Crystal	Space group	System	Theory	Remark	Result
monoclinic Ag₃O₄(010)	No. 14	4.6 Å film	DFT-PBE	-	density of states within about 0.2 eV of the Fermi level 0.832 states/eV per atom
Hf₄PtCd	-	(100)-oriented film, about 12 Å thick ({001} on the underlying tetragonal axes), with Ta for the outermost Hf	PW91	-	density of states within about 0.2 eV of the Fermi level 1.221 states/eV per atom
PdNi₃	-	(110)-oriented film, about 8 Å thick ({111} on the underlying cubic axes)	DFT-PBE	-	density of states within about 0.2 eV of the Fermi level 1.693 states/eV per atom; spin polarisation near the Fermi level -80.30 %; largest spin moment on one atom 0.751 μB
HfZrCu	I4mm	(100) surface, 6.3 Å film	DFT-PBE	-	density of states within about 0.2 eV of the Fermi level 1.204 states/eV per atom
Mg₃Cd	-	(111)-oriented film, about 13 Å thick, with Sn for the outermost Cd	DFT-PBE	doubtful	density of states within about 0.2 eV of the Fermi level 0.351 states/eV per atom
CaLi2	I4/mmm	(100) surface, 9.5 Å film	PW91	-	density of states within about 0.2 eV of the Fermi level 0.790 states/eV per atom
Ta	-	(001)-oriented film, about 10 Å thick, with Ti for the outermost Ta	optB86b-vdW	-	density of states within about 0.2 eV of the Fermi level 1.409 states/eV per atom
delta-Pd₂Al₃	-	-	DFT-PBE	-	density of states within about 0.2 eV of the Fermi level 0.242 states/eV per atom
PdGa2Al2Ge	R3m	-	DFT (LDA)	-	density of states within about 0.2 eV of the Fermi level 0.305 states/eV per atom
orthorhombic Ca₂AgSi(010)	No. 38	7.8 Å film	DFT-PBE	-	density of states within about 0.2 eV of the Fermi level 0.594 states/eV per atom
TiAu2	-	(001) film, about 13 Å thick, with Pd for the outermost Au	DFT-PBEsol	-	density of states within about 0.2 eV of the Fermi level 0.870 states/eV per atom; largest spin moment on one atom 0.391 μB
CuAu-type NaBi	-	-	LDA+SOC	-	density of states within about 0.2 eV of the Fermi level 0.347 states/eV per atom
rhombohedral Bi(0001)	No. 166	11.6 Å film	DFT-PBEsol	doubtful	density of states within about 0.2 eV of the Fermi level 0.103 states/eV per atom
rhombohedral CuMnSe₂(112̄0)	No. 166	7.4 Å film	DFT-PBE	-	density of states within about 0.2 eV of the Fermi level 0.338 states/eV per atom; spin polarisation near the Fermi level 99.64 %; largest spin moment on one atom 4.067 μB
monoclinic CoPtGeSi(001)	No. 4	11.0 Å film	DFT-PBEsol	-	density of states within about 0.2 eV of the Fermi level 0.433 states/eV per atom
PdSn4	-	(110) film, about 8 Å thick, with Ge for the outermost Sn	DFT-PBEsol	doubtful	density of states within about 0.2 eV of the Fermi level 0.432 states/eV per atom